According to ωB97M-V//ωB97X-D3(BJ), gaseous Mg(SiMe3)2 (name: bis(trimethylsilyl)magnesium) has a Si 3p weight in the hole orbital created by vertical ionization of 61 %, a Si 3s weight in the hole orbital created by vertical ionization of 12 %, a H 1s weight in the hole orbital created by vertical ionization of 10 %, a C 2p weight in the hole orbital created by vertical ionization of 8 %, a share of the vertical-ionization hole orbital not accounted for by the isolated atoms' occupied shells of 7 % and a hole-orbital RMS radius (vertical ionisation) of 2.7 Å.